Simulation summary

formula & space group & system & functional & remark & result \\
\hline
InGa$_{2}$BSb$_{3}$P & Cm & (010) biaxial strain, ε = +2% & DFT (r2SCAN) & doubtful: the k-mesh, or the interpolation on it, may be too coarse; without LO-TO splitting & top optical phonon 546 cm-1 \\
cubic BaFeO$_{3}$ & - & - & v2-sregTM & - & density of states within about 0.2 eV of the Fermi level 0.227 states/eV per atom; spin polarisation near the Fermi level -12.30 %; largest spin moment on one atom 3.049 μB \\
ordered Zr$_{2}$PSe$_{1.5}$S$_{0.5}$ & Pm & uniaxial strain ∥ [100]: -2.25%, transverse dimensions constant & HSE06+D3(BJ) & - & energy relative to the unstrained cell 5.896 meV/atom; uniaxial stress, positive in tension -4.152 GPa \\
B2 NiMn & - & - & AM05 & - & density of states within about 0.2 eV of the Fermi level 0.777 states/eV per atom; mean Fermi velocity 3.322 10⁵ m/s; spin polarisation near the Fermi level -64.22 %; largest spin moment on one atom 3.393 μB \\